| formula | space group | functional | remark | result |
|---|---|---|---|---|
| Ca3YTe4 (calcium yttrium telluride) | C2/m | DFT-r2SCAN | the crystal is unstable | reaction energy for loss of solid Te 2.54 eV per Te atom |
| InGeTe3 | P-31m | r2SCAN+rVV10 | - | reaction energy for loss of solid Te 0.19 eV per Te atom; mass fraction released as Te in the first step 33.6 % |